Calculated properties

Task: estimate the r2SCAN result for SnPbSe₂ (R-3m) (remark: without LO-TO splitting).
Answer: top zone-centre optical mode 142 cm-1